Simulation summary

When the reaction O-Ti(OMe)3* + H2O → O-Ti(OH)(OMe)2* + MeOH (co-reactant's ligand exchange; following O-H* + Ti(OMe)4 → O-Ti(OMe)3* + MeOH; the grafted Ti is bonded to one O and one OH of the surface) on SiO2(101) (α-cristobalite, 4.9 single silanols/nm²) (1.63 nm² cell) is calculated with transition-state theory on HSE06-D3(BJ)//r²SCAN+rVV10 (remark: r2SCAN+rVV10 missed its lab check on barriers; the products lie above the transition state), the lg(r/s⁻¹) per vacant site for reaction from the gas phase at 300 °C and 1 Torr is 4.9, the lg(r/s⁻¹) per vacant site for reaction from the gas phase at 400 °C and 1 Torr is 4.3, the base-10 logarithm of the forward reaction rate constant (s⁻¹) from the adsorbed complex at 100 °C is 8.7, the base-10 logarithm of the forward reaction rate constant (s⁻¹) from the adsorbed complex at 200 °C is 9.4, the base-10 logarithm of the forward reaction rate constant (s⁻¹) from the adsorbed complex at 300 °C is 9.8 and the base-10 logarithm of the forward reaction rate constant (s⁻¹) from the adsorbed complex at 400 °C is 10.1.